{"formula": "tetragonal GaPt5FeMn3", "sg": "P4/nmm, tetragonal", "xc": "DFT-r2SCAN", "crystallographic density Dx [g cm⁻³]": 14.45, "decomposition energy (negative if stable) [meV atom⁻¹]": 2, "E_coh per atom [eV/atom]": 5.22, "N(EF) [per eV per atom]": 0.17}